First-principles data

- orthorhombic ordered Sn₀.₂₅Si₀.₇₅ (Fmm2), ε_biax = -0.75% in the (010) plane: PBEsol frequency of the lowest Γ-point optical mode (negative values denote imaginary frequencies) 84.96 cm^-1
- trigonal HfZrCN (P3m1): PET-OMat-S (machine-learned potential) frequency of the lowest Γ-point optical mode (negative values denote imaginary frequencies) 159.6 cm^-1
- trigonal Ag₃HBr₂ (P-3m1): SevenNet-0 (machine-learned potential) frequency of the lowest Γ-point optical mode (negative values denote imaginary frequencies) -486.6 cm^-1
- WS2, sheet: PET-OMat-S (machine-learned potential) frequency of the lowest Γ-point optical mode (negative values denote imaginary frequencies) 287.9 cm^-1
- cubic PbHfMoO₆ (F-43m), constrained to the BaHfMoO₆ lattice: PET-MAD-S 1.6 (machine-learned potential) frequency of the lowest Γ-point optical mode (negative values denote imaginary frequencies) -108.7 cm^-1
- Ca2AlTaO6 (P4/mmm): LDA frequency of the lowest Γ-point optical mode (negative values denote imaginary frequencies) -126.1 cm^-1, mean electronic dielectric constant ε_∞ 4.595
- ZB GaAs, ε_biax = +3% in the (001) plane: revPBE frequency of the lowest Γ-point optical mode (negative values denote imaginary frequencies) 239.6 cm^-1
- orthorhombic ordered AgSn₀.₅Si₀.₅ (Pmn2₁): PET-MAD-S 1.6 (machine-learned potential) frequency of the lowest Γ-point optical mode (negative values denote imaginary frequencies) 45.91 cm^-1
- rhombohedral ordered AlAs₀.₅Sb₀.₅ (R3m), ε_biax = +0.8% in the (0001) plane: PET-OMat-S+D3(BJ) (machine-learned potential) frequency of the lowest Γ-point optical mode (negative values denote imaginary frequencies) 54.50 cm^-1
- tetragonal MgSnO₂ (P4mm): LDA frequency of the lowest Γ-point optical mode (negative values denote imaginary frequencies) 207.2 cm^-1
- orthorhombic NaLaRu₂O₆ (Imm2): MACE-MPA-0 (machine-learned potential) frequency of the lowest Γ-point optical mode (negative values denote imaginary frequencies) 75.47 cm^-1
- 1T-SnS₂: LDA frequency of the lowest Γ-point optical mode (negative values denote imaginary frequencies) 204.7 cm^-1
- NbSi6C7 (R3m): MACE-MPA-0 (machine-learned potential) frequency of the lowest Γ-point optical mode (negative values denote imaginary frequencies) 82.24 cm^-1
- monoclinic Cd₅Zn₂O₇ (C2/m): SevenNet-l3i5 (machine-learned potential) frequency of the lowest Γ-point optical mode (negative values denote imaginary frequencies) -113.8 cm^-1
- CdZn3SO3 (Pm), -0.75% biaxial strain in the (001) plane: PET-OMat-S (machine-learned potential) frequency of the lowest Γ-point optical mode (negative values denote imaginary frequencies) 41.89 cm^-1
- cubic ordered Ge₀.₁₂₅Si₀.₈₇₅ (P-43m): SCAN frequency of the lowest Γ-point optical mode (negative values denote imaginary frequencies) 124.9 cm^-1
- ZrCoAs (F-43m): WC frequency of the lowest Γ-point optical mode (negative values denote imaginary frequencies) 222.8 cm^-1
- trigonal Te (P3₂21): PBEsol+D3 frequency of the lowest Γ-point optical mode (negative values denote imaginary frequencies) 81.06 cm^-1
- Sn2CSi5 (Cmm2): PET-OMAD-S (machine-learned potential) frequency of the lowest Γ-point optical mode (negative values denote imaginary frequencies) 72.92 cm^-1
- Bi₂Se₃, sheet: PET-MAD-S 1.6 (machine-learned potential) frequency of the lowest Γ-point optical mode (negative values denote imaginary frequencies) 35.41 cm^-1
- cubic W₆FeNi (Pm-3): SevenNet-l3i5 (machine-learned potential) frequency of the lowest Γ-point optical mode (negative values denote imaginary frequencies) 46.57 cm^-1
- MgGeO3 (R32): MACE-MPA-0+D3(BJ) (machine-learned potential) frequency of the lowest Γ-point optical mode (negative values denote imaginary frequencies) 206.9 cm^-1
- trigonal La₂YAlO₆ (P3m1): MACE-MPA-0 (machine-learned potential) frequency of the lowest Γ-point optical mode (negative values denote imaginary frequencies) -186.2 cm^-1
- tetragonal ordered Hf₀.₅Zr₀.₅O₂ (P-4m2), ε_biax = -1.5% in the (001) plane, all other strains zero: PBE frequency of the lowest Γ-point optical mode (negative values denote imaginary frequencies) 96.58 cm^-1
- hexagonal ordered Ge₁.₅Sn₁.₅N₄ (P-6): PET-OMAD-S (machine-learned potential) frequency of the lowest Γ-point optical mode (negative values denote imaginary frequencies) -111.6 cm^-1
- SbI3 (P63): LDA (remark: doubtful) frequency of the lowest Γ-point optical mode (negative values denote imaginary frequencies) 15.95 cm^-1
- cubic perovskite SrHfO₃: PET-OMAD-S+D3(BJ) (machine-learned potential) frequency of the lowest Γ-point optical mode (negative values denote imaginary frequencies) -45.45 cm^-1
- orthorhombic ordered NiGe₀.₅Si₀.₅ (Pmc2₁): SevenNet-0 (machine-learned potential) frequency of the lowest Γ-point optical mode (negative values denote imaginary frequencies) 89.57 cm^-1
- SnSe₂, sheet, both in-plane lattice constants changed by +3%: PET-OMAD-S (machine-learned potential) frequency of the lowest Γ-point optical mode (negative values denote imaginary frequencies) 108.1 cm^-1
- triclinic SnCdZn₂O₄ (P1): SevenNet-l3i5 (machine-learned potential) frequency of the lowest Γ-point optical mode (negative values denote imaginary frequencies) 62.03 cm^-1
- wurtzite CdSe (P6₃mc), ε_biax = +1.5% in the (0001) plane: PBEsol frequency of the lowest Γ-point optical mode (negative values denote imaginary frequencies) 34.13 cm^-1
- PbSiC2 (P3m1), -1.5% biaxial strain in the (10-10) plane: LDA frequency of the lowest Γ-point optical mode (negative values denote imaginary frequencies) 135.4 cm^-1